First-principles data

r2SCAN meta-GGA gives Ba3BiO6 (P21/c) an energy of formation of -2.1 eV/atom.
r2SCAN + spin-orbit coupling predicts that Ag2HgSnS4 (Pmn21) (remark: The undoped crystal's own electrons and holes change the coefficient by 10 μV/K or more up to 10¹⁹ per cm³ at 600 K and up to 10¹⁹ at 900 K, and the second set's often at heavier doping and lower temperature too. Those values, of which some even have their sign reversed, hang on the gap, and on giving electrons and holes the same relaxation time. r2SCAN usually makes a gap too narrow. HSE06 gives these bands a gap of 1.04 eV) has a undoped Seebeck coefficient (300 K) of -476 μV/K, a undoped Seebeck coefficient (600 K) of -259 μV/K and a undoped Seebeck coefficient (900 K) of -184 μV/K.